Computed values

| formula | space group | case | method | remark | result | experiment |
|---|---|---|---|---|---|---|
| ZnGa<sub>2</sub>GeN<sub>4</sub> | I-42m, tetragonal | temperature: 300, grain: 1 | Boltzmann equation in r2SCAN | - | direction-averaged lattice contribution to the thermal conductivity at 300 K from Boltzmann transport theory at the r2SCAN level 88.59 W/(m·K); minimum over directions of the lattice thermal conductivity κ<sub>l</sub> at 300 K from r2SCAN Boltzmann transport 86.92 W/(m·K); κ<sub>L</sub> anisotropy (max/min) at 300 K from the r²SCAN phonon BTE 1.06; mean fractional phonon linewidth at T = 300 K from r²SCAN Boltzmann transport calculations 0.39 %; fraction of the phonon thermal conductivity carried by interband tunneling at 300 K (r2SCAN BTE) 0.20 %; r2SCAN-BTE mean phonon thermal conductivity κ<sub>ph</sub> at 300 K with 1 nm grains 1.51 W/(m·K) | - |
| molybdenum rhenium boride (MoRe<sub>2</sub>B) | Cmcm, orthorhombic | - | DFT-PBEsol | - | average volume per atom 12.4 Å3/atom | - |
| rubidium copper oxide (RbCuO) | Cmcm, orthorhombic | - | r2SCAN+U | - | ρ 3.90 g/cm³ | - |
| BaTa2O6 | P4/mmm | - | DFT (r2SCAN) | - | ρ 7.77 g/cm³; energy above the convex hull of competing phases 56 meV per atom; E<sub>coh</sub> 7.12 eV atom⁻¹ | BaTa2O6 (hexagonal, P6/mmm): density = 7.65 g/cm³ (experimental density) |
| cesium nickel oxide (Cs<sub>2</sub>NiO<sub>4</sub>) | Pnma, orthorhombic | temperature: 600, bands: hse06, carriers: holes, doping: 19 | strained cells' stresses (r2SCAN+U) | - | longitudinal modulus M passed to AMSET 43 GPa | - |
| MnB4 | P21/c | gap: HSE06, wavelength: 365, period: 100, width: 30, height: 150 | Meep, on r2SCAN | - | WGP ER (λ = 365 nm) 40.0 dB; pass-axis transmittance of the wire grid at 365 nm 62 % | - |
| neodymium titanium niobium oxide (NdTiNbO<sub>6</sub>) | Pna2<sub>1</sub>, orthorhombic | - | r2SCANh | 4f levels left out | calculated band gap 4.36 eV | - |
| Cu-Zn-Al compound Cu<sub>4</sub>Zn<sub>3</sub>Al | Im-3m, cubic | - | DFT (r2SCAN) | - | magnetization M 0.00 μ_B/atom | - |
| HfNb3O6 | R-3 | temperature: 300, grain: 50 | DFT (r2SCAN) | - | maximum directional lattice thermal conductivity at 300 K from the Boltzmann transport equation with r2SCAN 14.72 W/(m·K); isotopically pure average lattice thermal conductivity at 300 K (r2SCAN, BTE) 13.38 W/(m·K); τ<sub>4ph</sub>⁻¹/τ<sub>tot</sub>⁻¹ for heat-carrying modes (r2SCAN-BTE, T = 300 K) 2.3 %; κ-weighted median phonon MFP (r2SCAN, BTE, 300 K) 138.8 nm; phononic thermal conductivity κ<sub>ph</sub> parallel to the crystallographic a axis at 300 K from the BTE at the r2SCAN level 12.68 W/(m·K); κ<sub>ph</sub>(300 K) parallel to b from the Peierls–Boltzmann equation at the r²SCAN level 12.68 W/(m·K) | - |
| zinc titanium nitride (Zn<sub>3</sub>Ti<sub>4</sub>N<sub>7</sub>) | R3, rhombohedral | - | DFT (r2SCAN) | - | modulus of rigidity 57 GPa; Young's modulus 154 GPa | - |
| cubic K<sub>2</sub>Sn<sub>2</sub>O<sub>3</sub> | - | - | hybrid DFT (HSE06) | - | calculated smallest direct gap 1.79 eV | - |
| ordered Hg<sub>0.5</sub>Cd<sub>0.5</sub>Br<sub>2</sub> | R-3m, rhombohedral | - | hybrid DFT (HSE06) | - | calculated band gap 3.05 eV | - |